DFT (LDA) run on NiGaS2BrCl, 2D sheet (remark: doubtful: it includes the strain energy of another functional's geometry) finished: ΔE_mix vs. isostructural 2D NiGaS2Br2 and 2D NiGaS2Cl2 = -1.701 meV/atom